{"compound": "amorphous HfO2 with 6.7 OH/nm²", "system": "band of the O-H stretch of weakly hydrogen-bonded OH bonded to two Hf (the lower in wavenumber of 2 such; one mode per cell) at the reacting site before the step O-H* + O-HfCl3* → (O)2HfCl2* + HCl (earlier: HfCl4 binds at O-H and loses Cl as HCl), 1.2 nm² cell", "method": "r2SCAN+rVV10", "remark": "such values missed their lab check in r2SCAN+rVV10; one small patch, and a learned potential made the glass", "vibrational frequency in the harmonic approximation [cm-1]": 3674, "ν̃_harm with H replaced by ²H [cm-1]": 2676}
{"compound": "a-SiO2 with a surface fluorine concentration of 4.1 at./nm²", "system": "etch step (*O)3SiF + HF(g) → (*O)2SiF2 + *OH (HF breaking the Si-O back bond), at the Si that starts bonded to F at 1.56, O at 1.61, O at 1.62 and O at 1.64 Å, whose 1.64 Å bond breaks, 1.45 nm² cell", "method": "r2SCAN+rVV10", "remark": "one patch of a glass that a learned potential made; one site of one small amorphous model; the surface is metastable, as it has a lower form", "ZPE correction to the activation energy from the adsorbed state [eV]": -0.06, "zero-point energy correction to the TS energy with respect to the isolated reactants [eV]": 0.00, "ZPE correction to the reactant adsorption energy [eV]": 0.07, "change in zero-point energy from the separated reactants to the product [eV]": 0.07}